Computed values

According to GGA-PBEsol, BeSc2SiN4 [I-42m] has a lowest optical phonon at the zone centre (negative if imaginary) of 229.3 cm⁻¹, a mean electronic relative permittivity of 6.289, a long-wavelength refractive index (mean over directions) of 2.508 and a birefringence (extraordinary less ordinary index) of 0.082.
According to PET-MAD-S 1.6 (machine-learned potential), AlAu3SbP [P2_1/m] has a lowest optical phonon at the zone centre (negative if imaginary) of 17.12 cm⁻¹.
At the r²SCAN level, YAgCd [C2/m] (remark: doubtful: it relaxed to a cell whose proportions differ from the given one's by over 8%) shows a lowest optical phonon at the zone centre (negative if imaginary) of 57.11 cm⁻¹.
At the r2SCAN+D3(BJ) level, C2H16Ga9N [P2_1] shows a lowest optical phonon at the zone centre (negative if imaginary) of 20.84 cm⁻¹, a mean electronic relative permittivity of 4.243 and a long-wavelength refractive index (mean over directions) of 2.060.